Computed values

1. gas-phase ion-pair formation e⁻ + AuMe(PMe3) → Au(PMe3)⁺ + CH3⁻ + e⁻: ωB97M-V//ωB97X-D3(BJ) (remark: not checked against measurements) E_th (thermochemical, 0 K) 8.75 eV
2. gas-phase dissociative electron attachment e⁻ + SnMe2F → SnMe2 + F⁻: ωB97M-V//ωB97X-D3(BJ) (remark: not checked against measurements) E_th (thermochemical, 0 K) 0.70 eV
3. gas-phase ion-pair formation e⁻ + Mg(NH2)(NEtMe) → Mg(NEtMe)⁺ (rearranged) + NH2⁻ + e⁻: B2GP-PLYP-D3(BJ)//ωB97X-D3(BJ) (remark: not checked against measurements) E_th (thermochemical, 0 K) 9.55 eV
4. the gas-phase dissociative ionization e⁻ + AsH2Ph → AsH2⁺ + Ph + 2 e⁻: PBE0-D3(BJ)//ωB97X-D3(BJ) (remark: not checked against measurements) E_th (thermochemical, 0 K) 12.54 eV
5. TiF(NH3) + F⁻ channel of DEA to gaseous TiF2(NH3): ωB97M-V//ωB97X-D3(BJ) (remark: not checked against measurements; a ground state's spin is unsure) E_th (thermochemical, 0 K) 3.39 eV
6. gas-phase dissociative electron attachment e⁻ + Ir(Me-amd)(CO)2 → Ir(CO)2 + Me-amd⁻, Me-amd: N,N'-dimethylacetamidinato: PBE0-D3(BJ)//ωB97X-D3(BJ) (remark: not checked against measurements) E_th (thermochemical, 0 K) 2.76 eV
7. the gas-phase dissociative electron attachment e⁻ + ZnEt2(AsH3) → ZnEt(AsH3)⁻ (as loosely held pieces) + C2H5: PBE0-D3(BJ)//ωB97X-D3(BJ) (remark: not checked against measurements) E_th (thermochemical, 0 K) 1.90 eV
8. electron-attachment-induced fragmentation of gaseous Zn(OAc) into OAc⁻ and a neutral zinc atom: B2GP-PLYP-D3(BJ)//ωB97X-D3(BJ) (remark: not checked against measurements) E_th (thermochemical, 0 K) -1.11 eV
9. the gas-phase dissociative ionization e⁻ + SiHCl2I → SiHCl2⁺ + I + 2 e⁻: r2SCAN-D4//ωB97X-D3(BJ) (remark: not checked against measurements) E_th (thermochemical, 0 K) 10.96 eV
10. the gas-phase dissociative electron attachment e⁻ + SnMeBr → SnMe + Br⁻: B2GP-PLYP-D3(BJ)//ωB97X-D3(BJ) (remark: not checked against measurements) E_th (thermochemical, 0 K) 0.23 eV
11. gas-phase electron-impact dissociative ionization e + CH3CF2CH3 → CH3CF2⁺ + CH3 + 2e, parent molecule: 2,2-difluoropropane: CCSD(T)//ωB97X-D3(BJ) E_th (thermochemical, 0 K) 11.84 eV
12. the gas-phase dissociative ionization e⁻ + SnMe(NMe2)2 → Sn(NMe2)2⁺ + CH3 + 2 e⁻: ωB97M-V//ωB97X-D3(BJ) (remark: not checked against measurements) E_th (thermochemical, 0 K) 8.07 eV